Computed values

Compound, Space group, Method, Remark, Cd2SnSe4–Cd2SnS4 mixing energy (I-4 endmembers as reference) [meV per atom]
Cd2SnSe3S, P1, SOGGA11-X, doubtful: it includes the strain energy of another functional's geometry, 2.206